{"formula": "wurtzite GaN", "sg": "P63mc", "case": "B on Ga's site next to Ca on Ga's site, charge 0, spin 1/2, about Cs symmetry, nucleus: Ga with 4 N at 1.93 to 1.96 Å, 1.96 Å from the atom with the most spin", "xc": "HSE06", "remark": "the isotropic part lacks core polarization", "isotropic hyperfine parameter a(⁶⁹Ga) [MHz]": -94.2, "dipolar hyperfine coupling T(⁶⁹Ga) (A∥ = A_iso + 2T) [MHz]": 3.01}